Computed values

When Al2GaInSb4 (P-4m2, No. 115) is calculated with DFT (LDA), the elastic constant C13 is 39.94 GPa, the elastic constant C33 is 81.02 GPa, the elastic constant C44 is 37.41 GPa, the Poisson's ratio (Hill average) is 0.266, the Vickers hardness (empirical estimate) is 4.499 GPa and the longitudinal speed of sound in a polycrystal is 4.280 km/s.